Relaxed structures from a DFT study of these cases, among others:
- the reaction 1/2 Cl2(g) → Cl(surface) on a rearranged form of bare β-Si3N4(0001), after adsorbing 2.7 Cl per nm²
- the reaction Cl(g) → Cl(surface) on a rearranged form of bare β-Si3N4(0001), after adsorbing 2.7 Cl per nm²
- the reaction HCl(g) → Cl(surface) + 1/2 H2(g) on a rearranged form of bare β-Si3N4(0001), after adsorbing 2.7 Cl per nm²
- the reaction 1/2 Cl2(g) → Cl(surface) on a rearranged form of bare β-Si3N4(0001), after adsorbing 4.0 Cl per nm²
- the reaction Cl(g) → Cl(surface) on a rearranged form of bare β-Si3N4(0001), after adsorbing 4.0 Cl per nm²
- the reaction HCl(g) → Cl(surface) + 1/2 H2(g) on a rearranged form of bare β-Si3N4(0001), after adsorbing 4.0 Cl per nm²
- the removal of one surface atom as SiCl4(g) on a rearranged form of bare β-Si3N4(0001), after adsorbing 4.0 Cl per nm²
- the reaction 1/2 Cl2(g) → Cl(surface) on a rearranged form of bare β-Si3N4(0001), after adsorbing 5.3 Cl per nm²

They can include metastable forms and reference structures, such as a clean host or a free molecule. Learned potentials proposed many of the starting structures, and made any amorphous part.

The starting surface (H18N60Si45), relaxed in r2SCAN+rVV10 with the first 60 atoms held:
123
Lattice="13.1581 0 0 -6.5791 11.3953 0 0 0 27" pbc="T T F"
H 10.907 0.976 2
H 6.859 1.361 2
H 1.971 1.461 2
H 4.328 4.775 2
H 0.28 5.159 2
H 8.55 5.26 2
H -2.251 8.573 2
H 6.859 8.958 2
H 1.971 9.058 2
H 4.546 1.866 2.36
H -0.657 2.727 2.36
H 9.269 3.005 2.359
H -2.033 5.664 2.36
H 5.922 6.525 2.36
H 2.689 6.803 2.359
H 4.546 9.463 2.36
H -0.657 10.323 2.36
H -3.89 10.602 2.359
N 8.772 0 3.197
Si 10.487 0.212 3.197
Si 7.731 1.379 3.197
Si 1.52 2.207 3.197
N -0.203 2.392 3.197
N 4.609 2.426 3.197
N 8.752 2.779 3.197
N 2.193 3.798 3.197
Si 3.908 4.011 3.197
Si 1.152 5.177 3.197
Si 8.099 6.006 3.197
N -1.97 6.225 3.197
N 6.376 6.191 3.197
N 2.173 6.577 3.197
N -4.386 7.597 3.197
Si -2.672 7.809 3.197
Si 7.731 8.975 3.197
Si 1.52 9.804 3.197
N -0.203 9.989 3.197
N 4.609 10.023 3.197
N -4.406 10.375 3.197
N 4.386 0 4.649
N 10.985 1.02 4.649
N 1.97 1.372 4.649
N 6.783 1.406 4.649
Si 5.059 1.591 4.649
Si -1.152 2.42 4.649
Si 9.251 3.586 4.649
N -2.193 3.799 4.649
N 4.406 4.818 4.649
N 0.203 5.205 4.649
N 8.549 5.171 4.649
Si -1.52 5.389 4.649
Si 5.427 6.218 4.649
Si 2.672 7.384 4.649
N 4.386 7.597 4.649
N -2.173 8.617 4.649
N 1.97 8.969 4.649
N 6.782 9.003 4.649
Si 5.059 9.188 4.649
Si -1.152 10.017 4.649
Si -3.908 11.183 4.649
Si 10.497 0.203 6.067
Si 7.809 1.313 6.069
Si 1.442 2.18 6.115
N 4.734 2.446 6.146
N -0.248 2.496 6.103
N 8.773 2.771 6.101
N 2.232 3.708 6.083
Si 3.918 4.002 6.067
Si 1.23 5.112 6.069
Si 8.021 5.979 6.115
N -1.845 6.245 6.146
N 6.331 6.294 6.104
N 2.193 6.57 6.101
N 8.812 7.506 6.083
Si -2.661 7.8 6.067
Si 7.809 8.91 6.069
Si 1.442 9.777 6.115
N 4.734 10.043 6.146
N -0.248 10.092 6.104
N -4.386 10.368 6.101
N 2.232 11.305 6.083
N 10.765 1.304 7.316
N 4.185 5.102 7.316
N -2.394 8.901 7.316
N 1.613 1.213 7.513
N 8.192 5.012 7.513
N 1.613 8.81 7.513
N 6.997 1.121 7.626
Si 5.327 1.723 7.647
Si -1.206 2.531 7.565
Si 9.273 3.677 7.575
N 0.418 4.92 7.626
Si -1.251 5.521 7.647
Si 5.372 6.329 7.565
Si 2.694 7.476 7.575
N 6.997 8.718 7.626
Si 5.328 9.32 7.647
Si -1.207 10.128 7.565
Si -3.885 11.274 7.575
N 4.414 0.203 7.792
N -2.165 4.001 7.792
N 4.414 7.8 7.792
Si 0.412 0.405 8.606
Si 6.991 4.203 8.606
Si 0.412 8.002 8.606
N 5.517 3.063 8.723
N -1.061 6.862 8.723
N 5.517 10.66 8.723
Si 8.246 1.395 8.843
Si 1.668 5.194 8.842
Si -4.912 8.993 8.843
Si 10.982 0.6 8.889
Si 4.403 4.398 8.889
Si -2.176 8.197 8.889
N -0.663 1.709 9.036
N 8.329 3.086 8.969
N 5.916 5.507 9.036
N 1.75 6.884 8.968
N -0.663 9.306 9.036
N -4.829 10.684 8.969
N 9.417 0.474 9.489
N 2.838 4.271 9.489
N -3.74 8.071 9.489

The starting surface (H18N60Si45), relaxed in r2SCAN+rVV10 with the first 60 atoms held:
123
Lattice="13.1581 0 0 -6.5791 11.3953 0 0 0 27" pbc="T T F"
H 10.907 0.976 2
H 6.859 1.361 2
H 1.971 1.461 2
H 4.328 4.775 2
H 0.28 5.159 2
H 8.55 5.26 2
H -2.251 8.573 2
H 6.859 8.958 2
H 1.971 9.058 2
H 4.546 1.866 2.36
H -0.657 2.727 2.36
H 9.269 3.005 2.359
H -2.033 5.664 2.36
H 5.922 6.525 2.36
H 2.689 6.803 2.359
H 4.546 9.463 2.36
H -0.657 10.323 2.36
H -3.89 10.602 2.359
N 8.772 0 3.197
Si 10.487 0.212 3.197
Si 7.731 1.379 3.197
Si 1.52 2.207 3.197
N -0.203 2.392 3.197
N 4.609 2.426 3.197
N 8.752 2.779 3.197
N 2.193 3.798 3.197
Si 3.908 4.011 3.197
Si 1.152 5.177 3.197
Si 8.099 6.006 3.197
N -1.97 6.225 3.197
N 6.376 6.191 3.197
N 2.173 6.577 3.197
N -4.386 7.597 3.197
Si -2.672 7.809 3.197
Si 7.731 8.975 3.197
Si 1.52 9.804 3.197
N -0.203 9.989 3.197
N 4.609 10.023 3.197
N -4.406 10.375 3.197
N 4.386 0 4.649
N 10.985 1.02 4.649
N 1.97 1.372 4.649
N 6.783 1.406 4.649
Si 5.059 1.591 4.649
Si -1.152 2.42 4.649
Si 9.251 3.586 4.649
N -2.193 3.799 4.649
N 4.406 4.818 4.649
N 0.203 5.205 4.649
N 8.549 5.171 4.649
Si -1.52 5.389 4.649
Si 5.427 6.218 4.649
Si 2.672 7.384 4.649
N 4.386 7.597 4.649
N -2.173 8.617 4.649
N 1.97 8.969 4.649
N 6.782 9.003 4.649
Si 5.059 9.188 4.649
Si -1.152 10.017 4.649
Si -3.908 11.183 4.649
N 8.772 0 6.116
Si 10.502 0.184 6.073
Si 7.748 1.406 6.073
Si 1.487 2.208 6.073
N -0.235 2.356 6.114
N 4.656 2.417 6.114
N 8.737 2.824 6.114
N 2.193 3.798 6.116
Si 3.923 3.982 6.073
Si 1.168 5.205 6.073
Si 8.066 6.006 6.073
N -1.923 6.216 6.114
N 6.344 6.154 6.114
N 2.158 6.622 6.114
N -4.386 7.597 6.117
Si -2.656 7.781 6.073
Si 7.748 9.003 6.073
Si 1.487 9.805 6.073
N -0.235 9.953 6.114
N 4.656 10.014 6.114
N -4.421 10.421 6.114
N 10.898 1.029 7.547
N 6.818 1.327 7.548
N 2.021 1.443 7.548
N 4.319 4.827 7.548
N 0.239 5.125 7.547
N 8.6 5.242 7.548
N -2.26 8.625 7.548
N 6.818 8.924 7.548
N 2.021 9.04 7.548
N 4.386 0 7.587
Si 5.085 1.577 7.636
Si -1.176 2.405 7.636
Si 9.25 3.615 7.636
N -2.193 3.798 7.587
Si -1.495 5.375 7.636
Si 5.403 6.203 7.636
Si 2.671 7.413 7.636
N 4.386 7.597 7.588
Si 5.084 9.174 7.636
Si -1.176 10.002 7.636
Si -3.908 11.212 7.637
Si 7.959 1.468 8.795
Si 1.328 2.359 8.795
Si 3.871 3.768 8.795
Si 1.38 5.266 8.795
Si 7.907 6.159 8.795
Si -2.708 7.567 8.794
Si -5.199 9.065 8.795
Si 1.328 9.956 8.795
Si 3.871 11.366 8.795
N -0.251 2.377 9.04
N 4.646 2.392 9.04
N 8.763 2.828 9.04
N -1.933 6.191 9.04
N 6.328 6.175 9.04
N 2.184 6.626 9.04
N -0.251 9.974 9.04
N 4.646 9.989 9.04
N -4.395 10.425 9.041
N 8.772 0 9.26
N 2.193 3.798 9.26
N -4.386 7.597 9.26

The surface at one coverage (Cl4H18N60Si45), relaxed in r2SCAN+rVV10 with the first 60 atoms held:
127
Lattice="13.1581 0 0 -6.5791 11.3953 0 0 0 27" pbc="T T F"
H 10.907 0.976 2
H 6.859 1.361 2
H 1.971 1.461 2
H 4.328 4.775 2
H 0.28 5.159 2
H 8.55 5.26 2
H -2.251 8.573 2
H 6.859 8.958 2
H 1.971 9.058 2
H 4.546 1.866 2.36
H -0.657 2.727 2.36
H 9.269 3.005 2.359
H -2.033 5.664 2.36
H 5.922 6.525 2.36
H 2.689 6.803 2.359
H 4.546 9.463 2.36
H -0.657 10.323 2.36
H -3.89 10.602 2.359
N 8.772 0 3.197
Si 10.487 0.212 3.197
Si 7.731 1.379 3.197
Si 1.52 2.207 3.197
N -0.203 2.392 3.197
N 4.609 2.426 3.197
N 8.752 2.779 3.197
N 2.193 3.798 3.197
Si 3.908 4.011 3.197
Si 1.152 5.177 3.197
Si 8.099 6.006 3.197
N -1.97 6.225 3.197
N 6.376 6.191 3.197
N 2.173 6.577 3.197
N -4.386 7.597 3.197
Si -2.672 7.809 3.197
Si 7.731 8.975 3.197
Si 1.52 9.804 3.197
N -0.203 9.989 3.197
N 4.609 10.023 3.197
N -4.406 10.375 3.197
N 4.386 0 4.649
N 10.985 1.02 4.649
N 1.97 1.372 4.649
N 6.783 1.406 4.649
Si 5.059 1.591 4.649
Si -1.152 2.42 4.649
Si 9.251 3.586 4.649
N -2.193 3.799 4.649
N 4.406 4.818 4.649
N 0.203 5.205 4.649
N 8.549 5.171 4.649
Si -1.52 5.389 4.649
Si 5.427 6.218 4.649
Si 2.672 7.384 4.649
N 4.386 7.597 4.649
N -2.173 8.617 4.649
N 1.97 8.969 4.649
N 6.782 9.003 4.649
Si 5.059 9.188 4.649
Si -1.152 10.017 4.649
Si -3.908 11.183 4.649
N 8.724 0.032 6.145
Si 10.454 0.207 6.091
Si 7.689 1.436 6.133
Si 1.54 2.197 6.135
N -0.182 2.386 6.09
N 4.614 2.414 6.086
N 8.729 2.821 6.098
N 2.226 3.799 6.149
Si 3.948 4.006 6.122
Si 1.177 5.182 6.075
Si 8.072 5.984 6.084
N -1.921 6.215 6.11
N 6.362 6.186 6.095
N 2.15 6.621 6.11
Si -2.635 7.784 6.081
Si 7.763 8.973 6.053
Si 1.493 9.82 6.074
N -0.228 9.962 6.105
N 4.636 10.033 6.121
N -4.415 10.381 6.079
N -4.368 7.571 6.153
N 10.913 1.081 7.459
Si -1.172 2.42 7.494
N 0.233 5.074 7.536
N -2.198 8.609 7.549
N 6.815 8.924 7.504
N 2.095 9.091 7.541
Si 5.103 9.128 7.533
N 1.924 1.348 7.608
N 6.715 1.507 7.617
Si 4.965 1.574 7.584
Si 9.296 3.572 7.571
N -2.168 3.82 7.553
N 4.454 4.83 7.585
N 8.569 5.151 7.569
Si -1.468 5.395 7.622
Si 5.439 6.248 7.611
Si 2.635 7.426 7.631
N 4.367 7.605 7.578
Si -1.145 10.012 7.633
Si -3.937 11.132 7.599
N -2.219 11.369 7.572
N 4.153 2.404 8.846
Si 1.373 5.246 8.786
Si 7.978 6.145 8.808
Si -2.648 7.576 8.81
Si 7.948 8.961 8.785
Si 1.422 10.064 8.769
N 8.975 2.528 8.893
Si 10.112 1.163 8.974
N -1.908 6.175 9.04
N 6.415 6.391 8.969
N 2.109 6.657 9.005
N -0.171 10.034 8.987
N -4.319 10.263 8.975
Si 7.628 1.468 9.086
Si 2.422 2.168 9.059
Si 3.963 4.092 9.064
N 2.208 3.879 9.229
N 8.759 0.096 9.282
N -0.681 2.266 9.264
N -4.315 7.554 9.278
Cl 4.877 9.996 9.421
N 11.605 1.723 9.972
Cl 1.958 1.281 10.81
Cl 6.563 1.768 10.764
Cl 4.669 4.827 10.801

The surface at one coverage (Cl6H18N60Si45), relaxed in r2SCAN+rVV10 with the first 60 atoms held:
129
Lattice="13.1581 0 0 -6.5791 11.3953 0 0 0 27" pbc="T T F"
H 10.907 0.976 2
H 6.859 1.361 2
H 1.971 1.461 2
H 4.328 4.775 2
H 0.28 5.159 2
H 8.55 5.26 2
H -2.251 8.573 2
H 6.859 8.958 2
H 1.971 9.058 2
H 4.546 1.866 2.36
H -0.657 2.727 2.36
H 9.269 3.005 2.359
H -2.033 5.664 2.36
H 5.922 6.525 2.36
H 2.689 6.803 2.359
H 4.546 9.463 2.36
H -0.657 10.323 2.36
H -3.89 10.602 2.359
N 8.772 0 3.197
Si 10.487 0.212 3.197
Si 7.731 1.379 3.197
Si 1.52 2.207 3.197
N -0.203 2.392 3.197
N 4.609 2.426 3.197
N 8.752 2.779 3.197
N 2.193 3.798 3.197
Si 3.908 4.011 3.197
Si 1.152 5.177 3.197
Si 8.099 6.006 3.197
N -1.97 6.225 3.197
N 6.376 6.191 3.197
N 2.173 6.577 3.197
N -4.386 7.597 3.197
Si -2.672 7.809 3.197
Si 7.731 8.975 3.197
Si 1.52 9.804 3.197
N -0.203 9.989 3.197
N 4.609 10.023 3.197
N -4.406 10.375 3.197
N 4.386 0 4.649
N 10.985 1.02 4.649
N 1.97 1.372 4.649
N 6.783 1.406 4.649
Si 5.059 1.591 4.649
Si -1.152 2.42 4.649
Si 9.251 3.586 4.649
N -2.193 3.799 4.649
N 4.406 4.818 4.649
N 0.203 5.205 4.649
N 8.549 5.171 4.649
Si -1.52 5.389 4.649
Si 5.427 6.218 4.649
Si 2.672 7.384 4.649
N 4.386 7.597 4.649
N -2.173 8.617 4.649
N 1.97 8.969 4.649
N 6.782 9.003 4.649
Si 5.059 9.188 4.649
Si -1.152 10.017 4.649
Si -3.908 11.183 4.649
Si 8.084 6.029 6.038
Si 1.501 9.81 6.05
Si 10.532 0.225 6.142
Si 7.748 1.395 6.091
Si 1.509 2.223 6.084
N -0.2 2.395 6.072
N 4.63 2.407 6.123
N 8.793 2.763 6.085
N 6.372 6.223 6.064
N -1.955 6.251 6.077
N 2.207 6.524 6.094
N -0.194 10.014 6.057
N 4.619 10.022 6.082
N -4.359 10.355 6.115
N 2.195 3.808 6.2
Si 3.954 4.017 6.154
Si 1.105 5.169 6.159
N -4.396 7.639 6.234
Si -2.63 7.847 6.15
Si 7.666 9.005 6.188
N 2.219 11.392 6.204
Si -3.638 11.314 7.307
N 8.616 5.163 7.366
Si 2.832 7.443 7.364
N 2.074 8.908 7.375
N 2.053 1.319 7.487
N 11.096 1.021 7.616
N 6.832 1.43 7.552
Si -1.101 2.459 7.576
Si 9.246 3.597 7.588
N -2.176 3.792 7.604
N 4.456 4.878 7.61
N 0.134 5.277 7.647
Si -1.668 5.427 7.59
Si 5.59 6.211 7.626
N -2.054 8.666 7.6
Si 4.914 9.269 7.627
Si 5.128 1.678 7.694
N 4.471 7.569 7.703
N 6.683 9.151 7.665
Si -0.896 9.991 7.672
N -2.046 11.37 7.715
Si 8.697 6.305 8.625
Si 1.947 10.114 8.69
N 0.087 2.673 8.789
N -2.63 6.25 8.789
N 6.885 6.549 8.754
N 0.289 10.036 8.823
N 3.896 10.023 8.808
Si 7.92 1.634 8.856
Si 1.718 2.119 8.984
N 4.626 2.46 9.035
N 8.696 3.022 9.044
Si 0.629 4.299 9.016
Si 10.529 0.302 9.114
Si 3.995 3.971 9.081
N 2.167 6.93 9.145
Si -2.62 7.944 9.073
Si 7.183 8.23 9.081
N 2.261 3.761 9.202
N -4.319 7.966 9.229
N 8.812 0.31 9.344
N 1.887 7.226 10.167
Cl 2.027 0.727 10.431
Cl 11.497 0.988 10.746
Cl -0.156 5.127 10.705
Cl 4.548 5.179 10.654
Cl -1.726 8.641 10.741
Cl 6.32 9.003 10.74

The surface at one coverage (Cl6H18N60Si45), relaxed in r2SCAN+rVV10 with the first 60 atoms held:
129
Lattice="13.1581 0 0 -6.5791 11.3953 0 0 0 27" pbc="T T F"
H 10.907 0.976 2
H 6.859 1.361 2
H 1.971 1.461 2
H 4.328 4.775 2
H 0.28 5.159 2
H 8.55 5.26 2
H -2.251 8.573 2
H 6.859 8.958 2
H 1.971 9.058 2
H 4.546 1.866 2.36
H -0.657 2.727 2.36
H 9.269 3.005 2.359
H -2.033 5.664 2.36
H 5.922 6.525 2.36
H 2.689 6.803 2.359
H 4.546 9.463 2.36
H -0.657 10.323 2.36
H -3.89 10.602 2.359
N 8.772 0 3.197
Si 10.487 0.212 3.197
Si 7.731 1.379 3.197
Si 1.52 2.207 3.197
N -0.203 2.392 3.197
N 4.609 2.426 3.197
N 8.752 2.779 3.197
N 2.193 3.798 3.197
Si 3.908 4.011 3.197
Si 1.152 5.177 3.197
Si 8.099 6.006 3.197
N -1.97 6.225 3.197
N 6.376 6.191 3.197
N 2.173 6.577 3.197
N -4.386 7.597 3.197
Si -2.672 7.809 3.197
Si 7.731 8.975 3.197
Si 1.52 9.804 3.197
N -0.203 9.989 3.197
N 4.609 10.023 3.197
N -4.406 10.375 3.197
N 4.386 0 4.649
N 10.985 1.02 4.649
N 1.97 1.372 4.649
N 6.783 1.406 4.649
Si 5.059 1.591 4.649
Si -1.152 2.42 4.649
Si 9.251 3.586 4.649
N -2.193 3.799 4.649
N 4.406 4.818 4.649
N 0.203 5.205 4.649
N 8.549 5.171 4.649
Si -1.52 5.389 4.649
Si 5.427 6.218 4.649
Si 2.672 7.384 4.649
N 4.386 7.597 4.649
N -2.173 8.617 4.649
N 1.97 8.969 4.649
N 6.782 9.003 4.649
Si 5.059 9.188 4.649
Si -1.152 10.017 4.649
Si -3.908 11.183 4.649
Si 1.518 2.219 6.042
Si 8.104 6.029 6.04
N 6.39 6.227 6.047
Si 7.71 1.425 6.124
N -0.183 2.417 6.05
N 4.63 2.428 6.092
N 8.803 2.757 6.097
Si 3.966 4.025 6.142
N -1.96 6.247 6.074
N 2.214 6.525 6.102
Si 1.493 9.818 6.052
N -0.195 10.012 6.054
N 4.604 10.022 6.084
N -4.383 10.359 6.131
Si 10.535 0.239 6.154
N 2.204 3.821 6.245
Si 1.096 5.185 6.172
N -4.392 7.634 6.237
Si -2.633 7.852 6.154
Si 7.677 9.012 6.182
N 8.777 0.021 6.255
N 2.093 1.339 7.363
N 8.652 5.143 7.354
Si 2.818 7.459 7.369
N 2.058 8.916 7.385
Si -3.779 11.203 7.523
N 11.157 1.029 7.621
N 6.745 1.547 7.621
Si 4.987 1.608 7.615
Si -0.988 2.453 7.596
Si 9.299 3.584 7.593
N -2.113 3.767 7.638
N 4.569 4.847 7.603
Si -1.658 5.426 7.584
Si 5.628 6.234 7.598
N -2.06 8.661 7.614
Si 4.917 9.259 7.625
N -2.08 11.36 7.639
N 0.127 5.327 7.657
N 4.459 7.553 7.706
N 6.671 9.093 7.656
Si -0.929 10.024 7.662
Si 2.154 2.475 8.633
Si 8.713 6.25 8.643
N 0.341 2.717 8.723
N 6.893 6.508 8.741
Si 1.939 10.145 8.679
N 4.011 2.427 8.821
N -2.612 6.223 8.792
N 3.898 10.03 8.799
N 0.28 10.114 8.802
Si 7.937 1.655 8.862
Si 10.563 0.306 9.101
N 8.724 3.038 9.056
Si 3.991 4.122 9.069
Si 0.614 4.385 9.055
Si -2.62 7.917 9.08
Si 7.191 8.189 9.077
N 2.288 4.133 9.237
N 2.176 6.972 9.193
N 8.839 0.335 9.339
N -4.32 7.875 9.276
Cl -4.42 10.809 9.467
N 1.939 7.263 10.227
Cl 11.582 1.011 10.701
Cl 4.909 4.908 10.694
Cl -0.26 5.115 10.734
Cl -1.68 8.587 10.739
Cl 6.23 8.857 10.739

The surface at one coverage (Cl8H18N60Si45), relaxed in r2SCAN+rVV10 with the first 60 atoms held:
131
Lattice="13.1581 0 0 -6.5791 11.3953 0 0 0 27" pbc="T T F"
H 10.907 0.976 2
H 6.859 1.361 2
H 1.971 1.461 2
H 4.328 4.775 2
H 0.28 5.159 2
H 8.55 5.26 2
H -2.251 8.573 2
H 6.859 8.958 2
H 1.971 9.058 2
H 4.546 1.866 2.36
H -0.657 2.727 2.36
H 9.269 3.005 2.359
H -2.033 5.664 2.36
H 5.922 6.525 2.36
H 2.689 6.803 2.359
H 4.546 9.463 2.36
H -0.657 10.323 2.36
H -3.89 10.602 2.359
N 8.772 0 3.197
Si 10.487 0.212 3.197
Si 7.731 1.379 3.197
Si 1.52 2.207 3.197
N -0.203 2.392 3.197
N 4.609 2.426 3.197
N 8.752 2.779 3.197
N 2.193 3.798 3.197
Si 3.908 4.011 3.197
Si 1.152 5.177 3.197
Si 8.099 6.006 3.197
N -1.97 6.225 3.197
N 6.376 6.191 3.197
N 2.173 6.577 3.197
N -4.386 7.597 3.197
Si -2.672 7.809 3.197
Si 7.731 8.975 3.197
Si 1.52 9.804 3.197
N -0.203 9.989 3.197
N 4.609 10.023 3.197
N -4.406 10.375 3.197
N 4.386 0 4.649
N 10.985 1.02 4.649
N 1.97 1.372 4.649
N 6.783 1.406 4.649
Si 5.059 1.591 4.649
Si -1.152 2.42 4.649
Si 9.251 3.586 4.649
N -2.193 3.799 4.649
N 4.406 4.818 4.649
N 0.203 5.205 4.649
N 8.549 5.171 4.649
Si -1.52 5.389 4.649
Si 5.427 6.218 4.649
Si 2.672 7.384 4.649
N 4.386 7.597 4.649
N -2.173 8.617 4.649
N 1.97 8.969 4.649
N 6.782 9.003 4.649
Si 5.059 9.188 4.649
Si -1.152 10.017 4.649
Si -3.908 11.183 4.649
Si 1.533 2.244 6.026
N -0.173 2.4 6.04
N 4.606 10.057 6.04
Si 10.449 0.22 6.075
Si 7.686 1.417 6.136
N 4.603 2.458 6.071
N 8.821 2.716 6.054
Si 3.953 4.057 6.147
Si 8.065 5.926 6.092
N -1.97 6.21 6.079
N 6.363 6.22 6.067
Si -2.658 7.808 6.143
Si 7.718 8.954 6.144
Si 1.483 9.816 6.133
N -0.219 9.971 6.087
N -4.385 10.325 6.096
N 8.742 0.022 6.192
N 2.195 3.855 6.241
Si 1.104 5.235 6.192
N 2.207 6.622 6.16
N 8.756 7.535 6.25
N 2.033 1.332 7.349
Si 2.824 7.589 7.448
N 8.555 4.965 7.452
Si -3.85 11.198 7.491
N -2.174 11.384 7.534
N 11.175 0.892 7.59
Si 4.949 1.608 7.572
N 6.692 1.556 7.586
Si -0.915 2.395 7.594
Si 9.35 3.425 7.558
N -2.086 3.68 7.612
N 4.49 4.947 7.613
Si -1.665 5.365 7.573
Si 5.571 6.337 7.61
N -2.172 8.629 7.598
N 2.014 9.039 7.623
N 6.781 9.089 7.6
Si 5.1 9.51 7.593
Si -1.106 10.018 7.626
N 0.113 5.288 7.67
N 4.484 7.781 7.759
N 4.728 10.983 8.517
Si 2.147 2.433 8.647
Si 8.681 6.218 8.636
N -2.658 6.165 8.743
N 6.867 6.528 8.725
N 3.978 2.441 8.76
N 9.068 2.362 8.826
N 0.326 2.654 8.759
Si 7.653 1.423 9.032
N -0.198 10.052 8.965
Si 10.128 0.838 9.141
Si 3.953 4.127 9.061
Si 0.582 4.333 9.077
N 2.336 6.731 9.061
Si -2.636 7.86 9.093
Si 7.205 8.2 9.052
Si 1.396 9.895 9.106
N 8.642 0.038 9.257
N 2.249 4.065 9.27
N -4.335 7.823 9.327
Cl -4.414 10.801 9.459
N 2.233 6.641 10.156
Cl 6.084 8.96 10.575
Cl 6.533 1.863 10.665
Cl 4.856 4.932 10.684
Cl -0.331 5.065 10.725
Cl 11.12 1.423 10.836
Cl -1.743 8.348 10.831
Cl 2.119 9.08 10.895

The surface at one coverage (Cl8H18N60Si45, net moment 2 μB), relaxed in r2SCAN+rVV10 with the first 60 atoms held:
131
Lattice="13.1581 0 0 -6.5791 11.3953 0 0 0 27" pbc="T T F"
H 10.907 0.976 2
H 6.859 1.361 2
H 1.971 1.461 2
H 4.328 4.775 2
H 0.28 5.159 2
H 8.55 5.26 2
H -2.251 8.573 2
H 6.859 8.958 2
H 1.971 9.058 2
H 4.546 1.866 2.36
H -0.657 2.727 2.36
H 9.269 3.005 2.359
H -2.033 5.664 2.36
H 5.922 6.525 2.36
H 2.689 6.803 2.359
H 4.546 9.463 2.36
H -0.657 10.323 2.36
H -3.89 10.602 2.359
N 8.772 0 3.197
Si 10.487 0.212 3.197
Si 7.731 1.379 3.197
Si 1.52 2.207 3.197
N -0.203 2.392 3.197
N 4.609 2.426 3.197
N 8.752 2.779 3.197
N 2.193 3.798 3.197
Si 3.908 4.011 3.197
Si 1.152 5.177 3.197
Si 8.099 6.006 3.197
N -1.97 6.225 3.197
N 6.376 6.191 3.197
N 2.173 6.577 3.197
N -4.386 7.597 3.197
Si -2.672 7.809 3.197
Si 7.731 8.975 3.197
Si 1.52 9.804 3.197
N -0.203 9.989 3.197
N 4.609 10.023 3.197
N -4.406 10.375 3.197
N 4.386 0 4.649
N 10.985 1.02 4.649
N 1.97 1.372 4.649
N 6.783 1.406 4.649
Si 5.059 1.591 4.649
Si -1.152 2.42 4.649
Si 9.251 3.586 4.649
N -2.193 3.799 4.649
N 4.406 4.818 4.649
N 0.203 5.205 4.649
N 8.549 5.171 4.649
Si -1.52 5.389 4.649
Si 5.427 6.218 4.649
Si 2.672 7.384 4.649
N 4.386 7.597 4.649
N -2.173 8.617 4.649
N 1.97 8.969 4.649
N 6.782 9.003 4.649
Si 5.059 9.188 4.649
Si -1.152 10.017 4.649
Si -3.908 11.183 4.649
Si 1.518 2.241 6.03
N -0.187 2.426 6.045
N 6.395 6.2 6.046
Si 1.501 9.807 6.042
N -0.192 10.035 6.045
Si 10.518 0.236 6.139
N 4.609 2.442 6.074
N 8.803 2.737 6.109
Si 3.957 4.051 6.145
Si 1.122 5.222 6.148
Si 8.1 6.01 6.106
N -1.969 6.214 6.088
N 2.219 6.546 6.08
Si -2.637 7.825 6.144
N 4.588 10.032 6.068
N -4.384 10.361 6.133
Si 7.671 1.398 6.179
N 2.2 3.831 6.24
N -4.384 7.614 6.215
Si 7.687 8.997 6.171
N 8.762 0.018 6.256
N 2.046 1.368 7.375
Si 9.439 3.645 7.394
N 2.012 8.895 7.376
N 8.61 5.089 7.503
Si 2.731 7.36 7.529
Si -3.84 11.217 7.543
N 11.102 1.059 7.602
Si 4.92 1.656 7.597
Si -0.945 2.416 7.602
N 4.571 4.851 7.598
N 0.17 5.355 7.635
Si -1.581 5.47 7.642
Si 5.597 6.268 7.592
N 4.431 7.559 7.635
N -2.036 8.665 7.578
N 6.672 9.112 7.614
Si 4.923 9.213 7.574
Si -1.004 10.053 7.58
N -2.124 11.388 7.638
N 6.696 1.538 7.665
N -2.058 3.767 7.692
Si 2.102 2.571 8.636
Si 2.106 10.052 8.628
N 0.373 2.395 8.724
N 6.838 6.543 8.718
N 0.296 10.314 8.718
N 3.937 2.464 8.784
N -2.526 6.242 8.811
N 3.933 10.012 8.762
Si 8.663 6.15 8.946
N 2.058 6.831 9.01
Si -2.631 7.916 9.04
Si 7.194 8.194 9.023
Si 10.534 0.294 9.064
Si 7.164 0.577 9.067
N 8.978 2.921 9.087
Si 3.995 4.148 9.075
Si 1.113 5.404 9.115
N -4.318 7.883 9.2
N 8.827 0.289 9.266
N 2.277 4.175 9.252
Cl -4.435 10.801 9.467
N 8.913 2.892 10.187
Cl 11.474 1.033 10.695
Cl 6.271 1.336 10.721
Cl 4.949 4.865 10.697
Cl -0.117 5.341 10.723
Cl -1.692 8.726 10.652
Cl 6.263 8.907 10.695
Cl 8.549 5.352 10.883
